DFT results

Crystal, Case, Method, Remark, Shortest Ru-Ru bond distance [Å], Longest Ru–Ru bond length [Å], Bond length between surface Ru and adsorbate Ge [Å]
clean (0001) surface of ruthenium, "surface Ru atom (bonded to 9 Ru, and to Ge of the adsorbate; level with the adsorbate-free surface's top heavy atom; one of 3 alike) beside reacted GeCl4 (split into ClGe (on Ru) and 3 × Cl (on Ru)), surface concentration Γ = 0.99 nm⁻²", r2SCAN+rVV10, other products may be lower, 2.57, 2.79, 2.43